HfSi [Pnma], 0.2 at.% excess Si by RPBE + dilute-defect thermodynamics (remark: the same calculation in r2SCAN missed its lab check on diffusion in compounds; a lower path may exist) -> effective activation energy for Hf vacancy-mediated diffusion along the a axis at 300 °C (formation + migration) 4.34 eV, Arrhenius activation energy of D_a for the Si antisite-vacancy pair at 300 °C, including defect formation and migration 4.03 eV, Q_eff for a-axis diffusion via divacancies at 300 °C, E_f + E_m 5.51 eV, total effective diffusion barrier (formation + migration) for Hf_i along [100] at 300 °C 10.76 eV